First-principles data

1. RhAgIr6 in P4/mmm, no. 123: HSE06 hybrid DFT calculated band gap 0.00 eV